Simulation summary

r2SCAN with HSE06 band edges run on a-ZrO2–Ru3Pt interface (remark: a learned potential made the glass; doubtful) finished: barrier height ΦBp = 3.27 eV
r2SCAN with HSE06 band edges run on Ta3Ca on amorphous SiO2 (remark: a learned potential made the glass; doubtful) finished: barrier height ΦBp = 6.14 eV
r2SCAN with hybrid band edges run on 4H-SiC–a-Ta0.8Si0.2O2.06N0.23 interface (remark: a learned potential made the glass) finished: hole injection barrier = 1.86 eV
r2SCAN with HSE06 band edges run on a-ZrO2–Mo3Hf interface (remark: a learned potential made the glass; doubtful) finished: barrier height ΦBp = 3.99 eV
r2SCAN with HSE06 band edges run on CoTi on amorphous Al2O3 (remark: a learned potential made the glass; doubtful) finished: barrier height ΦBp = 4.54 eV
r2SCAN with hybrid band edges run on 4H-SiC–a-Sc2Zr2O7 interface (remark: a learned potential made the glass) finished: hole injection barrier = 2.08 eV
r2SCAN+rVV10 with HSE06 band edges run on monolayer Bi2Se3 on V(110) (remark: the sheet didn't stay whole; this method failed a lab check: a barrier's change between two contacts, against spectra) finished: barrier height ΦBp = 1.50 eV
r2SCAN with HSE06 band edges run on HfMg on amorphous SiO2 (remark: a learned potential made the glass; doubtful) finished: barrier height ΦBp = 5.88 eV
r2SCAN with HSE06 band edges run on a-Al2O3–Nb3Ru interface (remark: a learned potential made the glass; doubtful) finished: barrier height ΦBp = 4.60 eV
r2SCAN+rVV10 with HSE06 band edges run on film of tantalum diboride (10-11) on palladium diselenide (001) (remark: this method failed a lab check: a barrier's change between two metals on one substrate) finished: barrier height ΦBp = 0.259 eV
r2SCAN with HSE06 band edges run on a-SiO2–AuW interface (remark: a learned potential made the glass; doubtful) finished: barrier height ΦBp = 4.89 eV
r2SCAN with hybrid band edges run on amorphous Hf0.6Al0.4O1.8 on 4H-SiC (remark: a learned potential made the glass) finished: hole injection barrier = 2.29 eV
r2SCAN with hybrid band edges run on gallium nitride–a-Y0.6Hf0.4O1.7 interface (remark: a learned potential made the glass) finished: hole injection barrier = 1.15 eV
r2SCAN with HSE06 band edges run on Au3La on amorphous SiO2 (remark: a learned potential made the glass; doubtful) finished: barrier height ΦBp = 5.70 eV
r2SCAN with HSE06 band edges run on a-Al2O3–NiZn interface (remark: a learned potential made the glass; doubtful) finished: barrier height ΦBp = 4.57 eV
r2SCAN with HSE06 band edges run on a-SiO2–CoIr interface (remark: a learned potential made the glass; doubtful) finished: barrier height ΦBp = 4.46 eV
r2SCAN with HSE06 band edges run on a-SiO2–BaY interface (remark: a learned potential made the glass; doubtful) finished: barrier height ΦBp = 6.51 eV
r2SCAN+rVV10 with HSE06 band edges run on film of erbium arsenide (100) on lead selenide (110), fit 3 (remark: this method failed a lab check: a barrier's change between two metals on one substrate; 4f levels left out) finished: barrier height ΦBp = 0.647 eV
r2SCAN+rVV10 with HSE06 band edges run on film of zirconium pentatelluride (021) on indium antimonide (110) (remark: this method failed a lab check: a barrier's change between two metals on one substrate) finished: barrier height ΦBp = 0.477 eV
r2SCAN with HSE06 band edges run on a-HfSiO4–Lu3Ni interface (remark: a learned potential made the glass; doubtful) finished: barrier height ΦBp = 5.09 eV
r2SCAN with HSE06 band edges run on a-Al2O3–NiRe interface (remark: a learned potential made the glass; doubtful) finished: barrier height ΦBp = 4.06 eV
r2SCAN with HSE06 band edges run on a-HfO2–Be3Ta interface (remark: a learned potential made the glass; doubtful) finished: barrier height ΦBp = 4.26 eV
r2SCAN with HSE06 band edges run on a-ZrO2–PdRh interface (remark: a learned potential made the glass; doubtful) finished: barrier height ΦBp = 3.06 eV
r2SCAN with hybrid band edges run on 4H-SiC–a-Sc0.8Zn0.2O1.4 interface (remark: a learned potential made the glass) finished: hole injection barrier = 1.97 eV
r2SCAN with HSE06 band edges run on Tc3Al on amorphous SiO2 (remark: a learned potential made the glass; doubtful) finished: barrier height ΦBp = 5.01 eV
r2SCAN with hybrid band edges run on amorphous Mg0.8Si0.2O0.73N0.31 on GaN (remark: a learned potential made the glass) finished: hole injection barrier = 0.0830 eV
r2SCAN with hybrid band edges run on 4H-SiC–a-Er0.5Si0.5O1.5N0.17 interface (remark: a learned potential made the glass; 4f levels left out) finished: hole injection barrier = 1.66 eV
r2SCAN with HSE06 band edges run on a-ZrO2–MgMo interface (remark: a learned potential made the glass; doubtful) finished: barrier height ΦBp = 4.32 eV
r2SCAN with HSE06 band edges run on Co3Cu on amorphous HfO2 (remark: a learned potential made the glass; doubtful) finished: barrier height ΦBp = 3.66 eV
r2SCAN with HSE06 band edges run on Hf3Mo on amorphous SiO2 (remark: a learned potential made the glass; doubtful) finished: barrier height ΦBp = 5.62 eV
r2SCAN with HSE06 band edges run on a-ZrO2–V3Pd interface (remark: a learned potential made the glass; doubtful) finished: barrier height ΦBp = 3.86 eV
r2SCAN with HSE06 band edges run on a-ZrO2–NbZr interface (remark: a learned potential made the glass; doubtful) finished: barrier height ΦBp = 4.14 eV